First-principles data

According to PBEsol ΔSCF on r2SCAN+rVV10 geometries, a C atom (in a molecule with no bond to the surface; bonded to 3 H and C) of intact adsorbed RuCpEt(CO)2 on α-cristobalite SiO2(101) slab with single (Q3) silanols at a coverage of 4.9 nm⁻² (coverage 0.61 per nm²) (remark: its lab check passed, but had no case like this) has a C 1s core ionization energy (relative to the vacuum level of the surface with no adsorbate, calibrated using one experimental peak) of 290.35 eV.